Within HISS, V_O with added S near the a-SiO2/a-InGaZnO4 interface (5.6 Å deep in a-SiO2, measured from interface 1) (remark: one site in one model; a lower state of another sort isn't counted; not checked against measurements) is found to have an Eb(S) at EF = midgap of a-InGaZnO4 (vs. free S atom, Eb > 0 means bound) of 1.32 eV and an energy released on binding a free S atom, with the Fermi level at the conduction-band minimum of amorphous InGaZnO4 of 3.46 eV.

V_O with added S near the a-HfO2/a-SiO2 interface (0.3 Å deep in a-HfO2, measured from interface 1) was studied in HSE06 hybrid DFT (remark: one site in one model; a lower structure may be missing; the passivant doesn't stay bonded at the defect; includes a wider rearrangement of the stack; an unsure charge correction; not checked against measurements), where its dissociation energy for release of a free S atom, EF = E_VBM of a-HfO2 equals 8.31 eV.